Calculated properties

With r²SCAN+rVV10, we obtain for amorphous (SnO2)0.5(GeO2)0.25(WO3)0.2(SiO2)0.05 (remark: a learned potential made the glass) a density of 5.668 g/cm3, a Young's modulus of 72.9 GPa, a mean cationic coordination number ⟨CN⟩ of 5.21, a mean bond length ⟨d⟩ of 1.939 Å and a formation energy relative to the pure elements of -1.86 eV per atom.
Calculations on amorphous In2O3–ZnO (81.8 mol% In2O3, 18.2 mol% ZnO) with r²SCAN+rVV10 (remark: a learned potential made the glass) yield a density of 6.667 g/cm3, a Young's modulus of 93.3 GPa, a mean cationic coordination number ⟨CN⟩ of 5.45, a mean bond length ⟨d⟩ of 2.144 Å and a formation energy relative to the pure elements of -1.74 eV per atom.
Calculations on amorphous (ZnO)0.69(WO3)0.2(GeO2)0.11 with r²SCAN+rVV10 (remark: a learned potential made the glass) yield a density of 5.725 g/cm3, a Young's modulus of 67.4 GPa, a mean cationic coordination number ⟨CN⟩ of 4.47, a mean bond length ⟨d⟩ of 1.931 Å and a formation energy relative to the pure elements of -1.81 eV per atom.
With r²SCAN, we obtain for amorphous Ni50Ti12B38 (at.%) (remark: a learned potential made the glass) a density of 6.941 g/cm3, a mean coordination number (MCN) of 11.4, a mean bond length ⟨d⟩ of 2.351 Å and a formation energy relative to the pure elements of -0.287 eV per atom.
Calculations on amorphous (La2O3)0.37(HfO2)0.519(Ta2O5)0.111 with r²SCAN+rVV10 (remark: a learned potential made the glass) yield a density of 7.651 g/cm3, a Young's modulus of 104 GPa, a mean cationic coordination number ⟨CN⟩ of 6.63, a mean bond length ⟨d⟩ of 2.299 Å and a formation energy relative to the pure elements of -3.67 eV per atom.
With r²SCAN+rVV10, we obtain for amorphous Ge15Sb23Se62 (at.%) (remark: a learned potential made the glass) a density of 4.731 g/cm3, a Young's modulus of 17.5 GPa, a mean coordination number (MCN) of 2.55, a mean bond length ⟨d⟩ of 2.518 Å and a formation energy relative to the pure elements of -0.200 eV per atom.
Calculations on amorphous (Y2O3)0.269(SiO2)0.462(B2O3)0.154(Al2O3)0.115 with r²SCAN+rVV10 (remark: a learned potential made the glass) yield a density of 3.573 g/cm3, a Young's modulus of 90.2 GPa, a mean cationic coordination number ⟨CN⟩ of 4.77, a mean bond length ⟨d⟩ of 1.953 Å and a formation energy relative to the pure elements of -3.26 eV per atom.
Calculations on amorphous Si50K26P18Mg6 oxide with r²SCAN+rVV10 (remark: a learned potential made the glass) yield a density of 2.361 g/cm3, a Young's modulus of 43.6 GPa, a mean cationic coordination number ⟨CN⟩ of 4.85, a mean bond length ⟨d⟩ of 2.122 Å and a formation energy relative to the pure elements of -2.76 eV per atom.
With r²SCAN+rVV10, we obtain for amorphous Ge5Si5Te70S20 (at.%) (remark: a learned potential made the glass) a density of 4.871 g/cm3, a Young's modulus of 18.3 GPa, a mean coordination number (MCN) of 2.32, a mean bond length ⟨d⟩ of 2.607 Å and a formation energy relative to the pure elements of -0.0392 eV per atom.
With r²SCAN+rVV10, we obtain for amorphous Si0.57Al0.3Y0.13O0.714N0.714 (remark: a learned potential made the glass) a density of 3.338 g/cm3, a Young's modulus of 169 GPa, a mean cationic coordination number ⟨CN⟩ of 4.40, a mean bond length ⟨d⟩ of 1.875 Å and a formation energy relative to the pure elements of -2.17 eV per atom.
Calculations on amorphous Sb38Ge25Te37 with r²SCAN+rVV10 (remark: a learned potential made the glass) yield a density of 5.796 g/cm3, a Young's modulus of 28.9 GPa, a mean coordination number (MCN) of 3.00, a mean bond length ⟨d⟩ of 2.773 Å and a formation energy relative to the pure elements of 0.0738 eV per atom.
Calculations on amorphous (Ta2O5)0.445(TiO2)0.438(Bi2O3)0.117 with r²SCAN+rVV10 (remark: a learned potential made the glass) yield a density of 6.937 g/cm3, a Young's modulus of 85.2 GPa, a mean cationic coordination number ⟨CN⟩ of 5.55, a mean bond length ⟨d⟩ of 2.004 Å and a formation energy relative to the pure elements of -2.91 eV per atom.
With a learned potential, we obtain for amorphous (MgO)0.715(Al2O3)0.212(TiO2)0.073 a density of 3.021 g/cm3, an atomic number density of 87.60 atoms/nm³ and a mean cationic coordination number of 4.724.
Calculations on amorphous Hf0.62Al0.38O0.724N0.724 with r²SCAN+rVV10 (remark: a learned potential made the glass) yield a density of 7.826 g/cm3, a Young's modulus of 163 GPa, a mean cationic coordination number ⟨CN⟩ of 5.20, a mean bond length ⟨d⟩ of 2.043 Å and a formation energy relative to the pure elements of -2.50 eV per atom.
With r²SCAN+rVV10, we obtain for amorphous (B2O3)0.557(Al2O3)0.33(ZnO)0.113 (remark: a learned potential made the glass) a density of 2.599 g/cm3, a Young's modulus of 75.5 GPa, a mean cationic coordination number ⟨CN⟩ of 3.72, a mean bond length ⟨d⟩ of 1.614 Å and a formation energy relative to the pure elements of -2.70 eV per atom.
With r²SCAN+rVV10, we obtain for amorphous Sb49Se51 (at.%) (remark: a learned potential made the glass) a density of 5.405 g/cm3, a Young's modulus of 21.3 GPa, a mean coordination number (MCN) of 2.64, a mean bond length ⟨d⟩ of 2.699 Å and a formation energy relative to the pure elements of -0.132 eV per atom.
Calculations on amorphous Ge16Sb9Te25Se50 (at.%) with r²SCAN+rVV10 (remark: a learned potential made the glass) yield a density of 4.814 g/cm3, a Young's modulus of 15.2 GPa, a mean coordination number (MCN) of 2.44, a mean bond length ⟨d⟩ of 2.524 Å and a formation energy relative to the pure elements of -0.0994 eV per atom.
Calculations on amorphous Co63Ti14Ta12B11 with r²SCAN (remark: a learned potential made the glass) yield a density of 9.460 g/cm3, a mean bond length ⟨d⟩ of 2.557 Å and a formation energy relative to the pure elements of -0.0819 eV per atom.
Calculations on amorphous Si65K25Ge10 oxide with r²SCAN+rVV10 (remark: a learned potential made the glass) yield a density of 2.468 g/cm3, a Young's modulus of 47.9 GPa, a mean cationic coordination number ⟨CN⟩ of 4.64, a mean bond length ⟨d⟩ of 2.067 Å and a formation energy relative to the pure elements of -2.74 eV per atom.
Calculations on amorphous Zr50Nb40Bi10 oxide with r²SCAN+rVV10 (remark: a learned potential made the glass) yield a density of 5.451 g/cm3, a Young's modulus of 98.5 GPa, a mean cationic coordination number ⟨CN⟩ of 6.12, a mean bond length ⟨d⟩ of 2.090 Å and a formation energy relative to the pure elements of -3.13 eV per atom.
With r²SCAN+rVV10, we obtain for amorphous (PbO)0.556(Bi2O3)0.111(BaO)0.111(TeO2)0.222 (remark: a learned potential made the glass) a density of 7.347 g/cm3, a Young's modulus of 29.2 GPa, a mean cationic coordination number ⟨CN⟩ of 4.39, a mean bond length ⟨d⟩ of 2.325 Å and a formation energy relative to the pure elements of -1.39 eV per atom.
Calculations on amorphous Si95B5 oxynitride with 5% N with r²SCAN+rVV10 (remark: a learned potential made the glass) yield a density of 2.266 g/cm3, a Young's modulus of 74.5 GPa, a mean cationic coordination number ⟨CN⟩ of 3.94, a mean bond length ⟨d⟩ of 1.619 Å and a formation energy relative to the pure elements of -2.82 eV per atom.
Calculations on amorphous Si0.51Ca0.49O0.989N0.347 with r²SCAN+rVV10 (remark: a learned potential made the glass) yield a density of 2.900 g/cm3, a Young's modulus of 91.3 GPa, a mean cationic coordination number ⟨CN⟩ of 5.02, a mean bond length ⟨d⟩ of 2.112 Å and a formation energy relative to the pure elements of -2.70 eV per atom.
With r²SCAN+rVV10, we obtain for amorphous Hf0.55Lu0.45OxNy (N/(N+O) = 0.5) (remark: a learned potential made the glass) a density of 9.810 g/cm3, a Young's modulus of 141 GPa, a mean cationic coordination number ⟨CN⟩ of 5.62, a mean bond length ⟨d⟩ of 2.196 Å and a formation energy relative to the pure elements of -2.70 eV per atom.
Calculations on amorphous (GeO2)0.5(PbO)0.5 with r²SCAN+rVV10 (remark: a learned potential made the glass) yield a density of 6.561 g/cm3, a Young's modulus of 41.5 GPa, a mean cationic coordination number ⟨CN⟩ of 4.75, a mean bond length ⟨d⟩ of 2.176 Å and a formation energy relative to the pure elements of -1.60 eV per atom.
Calculations on amorphous (Bi2O3)0.46(TiO2)0.292(PbO)0.248 with r²SCAN+rVV10 (remark: a learned potential made the glass) yield a density of 7.841 g/cm3, a Young's modulus of 49.3 GPa, a mean cationic coordination number ⟨CN⟩ of 5.02, a mean bond length ⟨d⟩ of 2.225 Å and a formation energy relative to the pure elements of -1.76 eV per atom.
Calculations on amorphous Ta40Cu26Hf18Ti16 with r²SCAN (remark: a learned potential made the glass) yield a density of 12.45 g/cm3, a mean coordination number (MCN) of 12.4, a mean bond length ⟨d⟩ of 2.901 Å and a formation energy relative to the pure elements of 0.104 eV per atom.
With a learned potential, we obtain for amorphous Ge40Ga15As5S40 a density of 3.940 g/cm3, an atomic number density of 42.31 atoms/nm³ and an average CN of 3.281.
With r²SCAN+rVV10, we obtain for amorphous (SiO2)0.494(CaO)0.301(B2O3)0.114(Al2O3)0.09 (remark: a learned potential made the glass) a density of 2.570 g/cm3, a Young's modulus of 59.5 GPa, a mean cationic coordination number ⟨CN⟩ of 4.42, a mean bond length ⟨d⟩ of 1.894 Å and a formation energy relative to the pure elements of -3.04 eV per atom.
With a learned potential, we obtain for amorphous As18Se14.8S67.2 (at.%) a density of 2.738 g/cm3, an atomic number density of 35.31 atoms/nm³ and an average CN of 2.178.
Calculations on amorphous Ge31Si19Te36S14 (at.%) with r²SCAN+rVV10 (remark: a learned potential made the glass) yield a density of 4.370 g/cm3, a Young's modulus of 28.3 GPa, a mean coordination number (MCN) of 2.99, a mean bond length ⟨d⟩ of 2.513 Å and a formation energy relative to the pure elements of -0.0518 eV per atom.
With r²SCAN+rVV10, we obtain for amorphous (ZnO)0.804(Ga2O3)0.117(SiO2)0.078 (remark: a learned potential made the glass) a density of 5.113 g/cm3, a Young's modulus of 90.5 GPa, a mean cationic coordination number ⟨CN⟩ of 4.15, a mean bond length ⟨d⟩ of 1.937 Å and a formation energy relative to the pure elements of -1.79 eV per atom.